Calculated properties

Compound  Symmetry  System  Theory  Result
tetragonal MnFe7  I4/mmm  -  PBEsol+DMFT  highest long-lived on-site d-electron moment in the paramagnetic (PM) phase 1.859 Bohr magnetons; max. d-shell μ_inst 2.639 Bohr magnetons
tetragonal FePt5  P4/mmm  (110) face, 3.9 Å thick  PBEsol+DMFT  highest long-lived on-site d-electron moment in the paramagnetic (PM) phase 2.868 Bohr magnetons; max. d-shell μ_inst 3.006 Bohr magnetons
rhombohedral Ti3In2  R-3m  (10-11) face, 7.8 Å thick  PBEsol+DMFT  highest long-lived on-site d-electron moment in the paramagnetic (PM) phase 0.605 Bohr magnetons; max. d-shell μ_inst 1.758 Bohr magnetons; mass enhancement factor 1.453
rhombohedral CoNi  R-3m  (0001) face, 8.0 Å thick  PBEsol+DMFT  highest long-lived on-site d-electron moment in the paramagnetic (PM) phase 0.856 Bohr magnetons; max. d-shell μ_inst 1.627 Bohr magnetons; mass enhancement factor 2.646
cubic Mn3GeC  Pm-3m  -  PBEsol+DMFT  highest long-lived on-site d-electron moment in the paramagnetic (PM) phase 1.018 Bohr magnetons; max. d-shell μ_inst 2.144 Bohr magnetons
monoclinic Ti2Ta2C3  C2/m  (001) face, 5.2 Å thick  PBEsol+DMFT  highest long-lived on-site d-electron moment in the paramagnetic (PM) phase 0.158 Bohr magnetons; max. d-shell μ_inst 1.538 Bohr magnetons; mass enhancement factor 1.110
trigonal V2PdAuS4  P-3m1  -  PBEsol+DMFT  highest long-lived on-site d-electron moment in the paramagnetic (PM) phase 0.189 Bohr magnetons; max. d-shell μ_inst 1.794 Bohr magnetons
orthorhombic NbBr2I2  Immm  -  PBEsol+DMFT  highest long-lived on-site d-electron moment in the paramagnetic (PM) phase 0.000 Bohr magnetons; max. d-shell μ_inst 1.604 Bohr magnetons